First-principles data

Crystal  System  Method  Ba–O (ligand phosphoryl) Wiberg bond order  Smallest Ba–O(water) Wiberg bond index (WBI)  Largest Ba–O(water) Wiberg bond index
[Ba(HPO4)(H2O)7]⁰(aq)  distorted dodecahedral, singlet, ligand bound by 1 phosphoryl O, protonated at phosphoryl O; ligand, in any protonation state: phosphate  ωB97M-V/SMD//B3LYP-D4 with no outer waters  0.06  0.03  0.04